S substituting for Sb (site 5 of 5) in In7P2Sb5 [P1] (1 in 10) was studied in HSE06, where its theoretical occupied-unoccupied gap equals 0.000 eV.
A neutral Ta vacancy (next to 4 As and 2 P) in Ta3Nb3AsP5 [#1] (simulation box of 48 atoms) was studied in r²SCAN, where its theoretical occupied-unoccupied gap equals 0.000 eV.
Within HSE06, Bi substituting for Si in Mg2GeSiN4 [Pmn21] (1 in 4) is found to have a theoretical occupied-unoccupied gap of 0.982 eV, a total spin moment ms of the cell of 1 Bohr magnetons and a maximum site-projected spin moment of 0.253 Bohr magnetons.
Within HISS, NaSr2RuO6 [#14] is found to have a theoretical occupied-unoccupied gap of 1.721 eV and a maximum site-projected spin moment of 0.546 Bohr magnetons.
A neutral H interstitial in RbKSe5 [Cm] (28-atom cell) was studied in HSE06 (remark: doubtful: a missing or small moment may come from starting with too little spin, or none), where its theoretical occupied-unoccupied gap equals 0.000 eV.
Within r²SCAN, a neutral S vacancy (next to 2 Sn and 1 Th) in Rb2ThSnS4 [#10] (simulation box of 32 atoms) is found to have a theoretical occupied-unoccupied gap of 0.759 eV.
Co substituting for Si (site 3 of 4) in GeSi7 [P-4m2] (1 in 28) was studied in revTPSS, where its theoretical occupied-unoccupied gap equals 0.000 eV.
O substituting for F in Cs3GaF6 [R-3] (1 in 24) was studied in r²SCAN, where its theoretical occupied-unoccupied gap equals 1.992 eV.
Within HSE06+D3(BJ), Bi16Se11Cl [#160] is found to have a theoretical occupied-unoccupied gap of 0.000 eV.
Within PBEsol, a neutral Sn vacancy (site 1 of 2) in CdSnSe2 [P-1] (24-atom cell) is found to have a theoretical occupied-unoccupied gap of 0.000 eV.
Bi8Te3 [R-3m] was studied in HSE06, where its theoretical occupied-unoccupied gap equals 0.023 eV.
Sn substituting for Ge in ZrPdGe [Pnma] (1 in 8) was studied in optB88-vdW, where its theoretical occupied-unoccupied gap equals 0.000 eV.